DFT results

Ru3Si (Fm-3m)
functional: DFT-r2SCAN
volumetric mass density: 10.16 g cm⁻³
ΔE vs. competing phases: 313 meV/atom
cohesive energy: 5.91 eV per atom
D(E_F): 0.94 per eV per atom

Ga4O8Sn (C2/m)
functional: r2SCAN+rVV10
volumetric mass density: 5.86 g cm⁻³
ΔE vs. competing phases: 17 meV/atom
cohesive energy: 5.04 eV per atom

F12Pd4Rb3 (R-3m)
functional: DFT-r2SCAN
volumetric mass density: 4.98 g cm⁻³
ΔE vs. competing phases: 28 meV/atom
cohesive energy: 3.53 eV per atom
D(E_F): 0.23 per eV per atom

Ag6CdLi (C2/m)
functional: DFT-r2SCAN
volumetric mass density: 9.21 g cm⁻³
ΔE vs. competing phases: 2 meV/atom
cohesive energy: 2.57 eV per atom
D(E_F): 0.27 per eV per atom

Ba2O3Zn (C2/c)
functional: DFT-r2SCAN
volumetric mass density: 6.17 g cm⁻³
ΔE vs. competing phases: -28 meV/atom
cohesive energy: 4.80 eV per atom

RhW (Pmma)
functional: DFT-PBEsol
volumetric mass density: 16.49 g cm⁻³
ΔE vs. competing phases: 27 meV/atom
D(E_F): 0.69 per eV per atom

Hf2CS MAX phase (P63/mmc)
functional: DFT-r2SCAN
volumetric mass density: 11.21 g cm⁻³
ΔE vs. competing phases: -45 meV/atom
cohesive energy: 7.31 eV per atom
D(E_F): 0.14 per eV per atom

CrNdO4Sr (I4mm)
functional: DFT-HSE06
volumetric mass density: 6.40 g cm⁻³
ΔE vs. competing phases: -12 meV/atom

CoNi2Sn4 (C2/m)
functional: DFT-r2SCAN
volumetric mass density: 8.76 g cm⁻³
ΔE vs. competing phases: 47 meV/atom
cohesive energy: 3.94 eV per atom
D(E_F): 0.50 per eV per atom

Cu2CdSiTe2S2 (C2)
functional: DFT-r2SCAN
volumetric mass density: 5.25 g cm⁻³
ΔE vs. competing phases: 58 meV/atom
cohesive energy: 3.40 eV per atom

GdSi3Zn (Cmmm)
functional: r2SCAN+rVV10
volumetric mass density: 5.59 g cm⁻³
ΔE vs. competing phases: 214 meV/atom
cohesive energy: 4.31 eV per atom
D(E_F): 0.37 per eV per atom

Ba8KPt4 (C2/m)
functional: DFT-r2SCAN
volumetric mass density: 5.24 g cm⁻³
ΔE vs. competing phases: 9 meV/atom
cohesive energy: 3.73 eV per atom
D(E_F): 0.56 per eV per atom

double perovskite Ca2O6SbSc
functional: DFT-r2SCAN
volumetric mass density: 4.68 g cm⁻³
ΔE vs. competing phases: -54 meV/atom
cohesive energy: 5.74 eV per atom

Li5MoO5 (C2/m)
functional: DFT-r2SCAN
volumetric mass density: 3.39 g cm⁻³
ΔE vs. competing phases: 23 meV/atom
cohesive energy: 4.69 eV per atom
D(E_F): 0.08 per eV per atom

MgN2Nb (R-3m)
functional: DFT-r2SCAN
volumetric mass density: 5.78 g cm⁻³
ΔE vs. competing phases: 90 meV/atom
cohesive energy: 5.65 eV per atom
D(E_F): 0.30 per eV per atom

Ag2BeSnTe4 (I-4)
functional: DFT-r2SCAN
volumetric mass density: 5.84 g cm⁻³
ΔE vs. competing phases: -4 meV/atom
cohesive energy: 2.98 eV per atom